Calculated properties

According to HSE06 on r²SCAN geometries, an In atom (with a share of the trapped electrons; neighbours O at 2.13, 2.19, 2.21 and 2.29 Å; nearest metal In at 2.81 Å; 1.84 Å from the defect) at an O vacancy (charge 0; the missing O was bonded to 2 In and 1 Ga; nearest metals In at 1.7 Å, In at 1.8 Å, Ga at 2.2 Å, Ga at 2.9 Å and In at 3.4 Å) in low-density amorphous InGaZnO<sub>4</sub> (5.24 g/cm³) (remark: such values missed their lab check, which had only other elements; a learned potential made the glass; the sign means little, as η is near 1) has a quadrupole coupling C_Q of ¹¹⁵In of -315 MHz and a field-gradient asymmetry η of 1.
According to HSE06 on r²SCAN geometries, an In atom (bonded to 5 O at 2.05 to 2.31 Å) (the higher in coupling of 2 such) in amorphous indium gallium zinc oxide with an atomic ratio of In:Ga:Zn = 3:1:1 (quenched structure 2, no defects) (remark: such values missed their lab check, which had only other elements; a learned potential made the glass) has a quadrupole coupling C_Q of ¹¹⁵In of -168 MHz.
At the HSE06 on r²SCAN geometries level, an In atom (bonded to 5 O; 3.92 Å from the defect) at an O vacancy holding two H (charge 0; as two H on metals; the missing O was bonded to 2 In and 2 Ga; nearest metals Ga at 2.1 Å, In at 2.1 Å, Ga at 2.2 Å, In at 2.5 Å and Ga at 3.3 Å) in a-In-Ga-O (cation ratio In:Ga = 3:1) (remark: such values missed their lab check, which had only other elements; a learned potential made the glass) shows a quadrupole coupling C_Q of ¹¹⁵In of -317 MHz.
According to LAK on r²SCAN geometries, an In atom (bonded to 6 O; 3.67 Å from the defect) at an O vacancy holding one H (charge +1; as H on metal; the missing O was bonded to 2 In, 1 Ga and 1 Zn; nearest metals In at 2.1 Å, Zn at 2.2 Å, In at 2.2 Å, Ga at 2.5 Å and Zn at 3.0 Å) in amorphous In-Ga-Zn oxide (In:Ga:Zn = 2:1:1) (remark: such values missed their lab check, which had only other elements; a learned potential made the glass) has a quadrupole coupling C_Q of ¹¹⁵In of -257 MHz.
At the DFT (r2SCAN) level, an In atom (bonded to 6 O at 2.14 to 2.27 Å) in amorphous indium gallium zinc oxide with an atomic ratio of In:Ga:Zn = 10:1:1 (quenched structure 4, no defects) (remark: such values missed their lab check, which had only other elements; a learned potential made the glass) shows a quadrupole coupling C_Q of ¹¹⁵In of 164 MHz and a field-gradient asymmetry η of 0.56.
According to LAK on r²SCAN geometries, an In atom (bonded to 6 O; 3.14 Å from the defect) at an O vacancy holding two H (charge +2; as one H on metal and a hydroxyl; the missing O was bonded to 1 Ga and 3 Zn; nearest metals Ga at 1.7 Å, Zn at 2.1 Å, Zn at 2.2 Å, Zn at 2.7 Å and Ga at 3.0 Å) in amorphous indium gallium zinc oxide with an atomic ratio of In:Ga:Zn = 1:3:2 (remark: such values missed their lab check, which had only other elements; a learned potential made the glass; includes a lasting rearrangement of the glass) has a quadrupole coupling C_Q of ¹¹⁵In of 177 MHz.
According to DFT (r2SCAN), an In atom (bonded to 5 O; to 6 O without the defect; 2.70 Å from the defect) at an O vacancy holding two H (charge 0; as two H on metals; the missing O was bonded to 4 In; nearest metals In at 2.1 Å, In at 2.4 Å, In at 2.7 Å, In at 2.8 Å and In at 3.5 Å) in amorphous In2O3 (remark: such values missed their lab check, which had only other elements; a learned potential made the glass; includes a lasting rearrangement of the glass) has a quadrupole coupling C_Q of ¹¹⁵In of 205 MHz and a field-gradient asymmetry η of 0.53.
At the r²SCAN with semicore states level, an In atom (bonded to 6 O at 2.08 to 2.58 Å) in a-In-Ga-O (cation ratio In:Ga = 1:1) (quenched structure 2, no defects) (remark: such values missed their lab check, which had only other elements; a learned potential made the glass) shows a quadrupole coupling C_Q of ¹¹⁵In of 342 MHz.
According to DFT (r2SCAN), an In atom (bonded to 6 O; 3.84 Å from the defect) at interstitial H (charge +1; as a hydroxyl; nearest metals Zn at 2.4 Å, In at 2.4 Å, In at 2.7 Å, In at 2.8 Å and In at 3.0 Å) in amorphous indium gallium zinc oxide with an atomic ratio of In:Ga:Zn = 4:2:3 (remark: such values missed their lab check, which had only other elements; a learned potential made the glass) has a quadrupole coupling C_Q of ¹¹⁵In of -158 MHz and a field-gradient asymmetry η of 0.79.
According to DFT (r2SCAN), an In atom (bonded to 6 O; 3.80 Å from the defect) at an O vacancy holding one H (charge -1; as H on metal; the missing O was bonded to 3 In and 1 Ga; nearest metals Ga at 1.6 Å, In at 1.7 Å, In at 2.3 Å, In at 2.5 Å and Ga at 3.7 Å) in amorphous indium gallium zinc oxide with an atomic ratio of In:Ga:Zn = 3:2:1 (remark: such values missed their lab check, which had only other elements; a learned potential made the glass; it may ionize in a larger cell; metals trap two of the electrons, and in HSE06 such forms are almost never as stable as charge +1) has a quadrupole coupling C_Q of ¹¹⁵In of 124 MHz and a field-gradient asymmetry η of 0.27.
At the HSE06 on r²SCAN geometries level, an In atom (bonded to 6 O; 3.37 Å from the defect) at interstitial H (charge -1; as a hydroxyl; nearest metals Ga at 2.5 Å, Ga at 2.7 Å, In at 2.8 Å, In at 3.0 Å and Ga at 3.2 Å) in amorphous In-Ga-Zn oxide (In:Ga:Zn = 2:3:1) (remark: such values missed their lab check, which had only other elements; a learned potential made the glass; it may ionize in a larger cell; metals trap two of the electrons, and in HSE06 such forms are almost never as stable as charge +1) shows a quadrupole coupling C_Q of ¹¹⁵In of -242 MHz.
According to DFT (r2SCAN), an In atom (bonded to 6 O; 3.08 Å from the defect) at interstitial H (charge -1; as H on metal; nearest metals Zn at 1.6 Å, In at 2.3 Å, In at 2.5 Å, Zn at 2.8 Å and In at 3.1 Å) in a-In-Zn-O (cation ratio In:Zn = 1:2) (remark: such values missed their lab check, which had only other elements; a learned potential made the glass; the structure isn't a minimum in HSE06; usually not the lowest form at this charge; includes a lasting rearrangement of the glass) has a quadrupole coupling C_Q of ¹¹⁵In of -173 MHz and a field-gradient asymmetry η of 0.81.
According to DFT (r2SCAN), an In atom (bonded to 5 O at 2.04 to 2.26 Å) in amorphous In-Zn oxide (In:Zn = 1:1) (defect-free, quenched sample 4) (remark: such values missed their lab check, which had only other elements; a learned potential made the glass) has a quadrupole coupling C_Q of ¹¹⁵In of 115 MHz and a field-gradient asymmetry η of 0.70.
At the r²SCAN with semicore states level, an In atom (bonded to 6 O at 2.12 to 2.21 Å) in amorphous indium gallium zinc oxide with an atomic ratio of In:Ga:Zn = 5:1:3 (quenched structure 1, no defects) (remark: such values missed their lab check, which had only other elements; a learned potential made the glass) shows a quadrupole coupling C_Q of ¹¹⁵In of -192 MHz.
At the LAK on r²SCAN geometries level, an In atom (bonded to 6 O; to 5 O without the defect; 3.64 Å from the defect) at an O vacancy (charge +2; the missing O was bonded to 3 In and 1 Zn; nearest metals Zn at 2.5 Å, In at 2.6 Å, In at 2.7 Å, In at 2.7 Å and In at 3.0 Å) in a-In-Zn-O (cation ratio In:Zn = 5:1) (remark: such values missed their lab check, which had only other elements; a learned potential made the glass) shows a quadrupole coupling C_Q of ¹¹⁵In of 142 MHz.
At the LAK on r²SCAN geometries level, an In atom (bonded to 5 O; 3.93 Å from the defect) at an O vacancy holding one H (charge +1; as H on metal; the missing O was bonded to 4 In; nearest metals In at 2.0 Å, In at 2.1 Å, In at 2.2 Å, In at 2.8 Å and In at 3.7 Å) in amorphous indium gallium zinc oxide with an atomic ratio of In:Ga:Zn = 4:1:1 (remark: such values missed their lab check, which had only other elements; a learned potential made the glass) shows a quadrupole coupling C_Q of ¹¹⁵In of 159 MHz.